DFT results

1. Mn2Pd3S6 [Im-3m]: DFT (r2SCAN) largest atomic magnetic moment 3.83 Bohr magnetons, magnetization 0.40 T, magnitude of the spin polarisation of the Fermi-level density of states 97 %, ferromagnetic stabilization energy relative to the lowest competing magnetic order 127.3 meV per magnetic atom
2. tetragonal MgCr2Si2 [I4/mmm]: DFT (r2SCAN) largest atomic magnetic moment 2.74 Bohr magnetons, magnetization 0.00 T, magnitude of the spin polarisation of the Fermi-level density of states 0.00 %, ferromagnetic stabilization energy relative to the lowest competing magnetic order -194 meV per magnetic atom
3. SrMgFe2 [Cmmm]: DFT (r2SCAN) (remark: the magnetic order is undecided) largest atomic magnetic moment 2.91 Bohr magnetons, magnetization 0.66 T, magnitude of the spin polarisation of the Fermi-level density of states 26 %, ferromagnetic stabilization energy relative to the lowest competing magnetic order 0.0 meV per magnetic atom
4. Sr4CoN3 [C2/m]: DFT (r2SCAN) largest atomic magnetic moment 1.98 Bohr magnetons, magnetization 0.00 T, magnitude of the spin polarisation of the Fermi-level density of states 0.00 %, ferromagnetic stabilization energy relative to the lowest competing magnetic order -6 meV per magnetic atom
5. LuCo3Cr4O12 [Im-3]: DFT (r2SCAN) largest atomic magnetic moment 2.23 Bohr magnetons, magnetization 0.00 T, ferromagnetic stabilization energy relative to the lowest competing magnetic order -39 meV per magnetic atom
6. monoclinic Au3F8 [P2_1/c]: r2SCAN+rVV10 (remark: the magnetic order is undecided) largest atomic magnetic moment 0.57 Bohr magnetons, magnetization 0.08 T, ferromagnetic stabilization energy relative to the lowest competing magnetic order 0.0 meV per magnetic atom
7. orthorhombic Mo3CrC3 [Amm2]: DFT (r2SCAN) largest atomic magnetic moment 2.12 Bohr magnetons, magnetization 0.01 T, magnitude of the spin polarisation of the Fermi-level density of states 6 %
8. rhombohedral Ni3(PO4)2 [R-3m]: r2SCAN+U largest atomic magnetic moment 1.72 Bohr magnetons, magnetization 0.00 T, ferromagnetic stabilization energy relative to the lowest competing magnetic order -6 meV per magnetic atom
9. trigonal PtWSe4 [P-3m1]: r2SCAN+rVV10 (remark: the magnetic order is undecided) largest atomic magnetic moment 0.34 Bohr magnetons, magnetization 0.00 T, magnitude of the spin polarisation of the Fermi-level density of states 0.00 %, ferromagnetic stabilization energy relative to the lowest competing magnetic order -2 meV per magnetic atom
10. tetragonal Ta2VBi [I4/mcm]: r2SCAN+rVV10 largest atomic magnetic moment 1.91 Bohr magnetons, magnetization 0.00 T, magnitude of the spin polarisation of the Fermi-level density of states 0.00 %, ferromagnetic stabilization energy relative to the lowest competing magnetic order -189 meV per magnetic atom
11. monoclinic La2NbO4 [Cm]: DFT (r2SCAN) largest atomic magnetic moment 0.12 Bohr magnetons, magnetization 0.02 T, magnitude of the spin polarisation of the Fermi-level density of states 4 %
12. monoclinic Cu5I2O12 [C2/m]: r2SCAN+U (remark: the magnetic order is undecided) largest atomic magnetic moment 0.69 Bohr magnetons, magnetization 0.00 T, ferromagnetic stabilization energy relative to the lowest competing magnetic order -49 meV per magnetic atom